Simulation summary

the reaction CH2NH* → CH2N* + H* on Ru(10-11) | harmonic transition-state theory on RPBE//rev-vdW-DF2 | log10 k_fwd (s⁻¹) at 200 °C 2.7 | log10 k_fwd (s⁻¹) at 300 °C 4.6 | log10 k_fwd (s⁻¹) at 400 °C 6.0 | log10 of the site-normalized backward rate constant in s⁻¹ at unit coverages, 300 °C 0.9 | log10 of the reactive sticking probability at 300 °C -0.7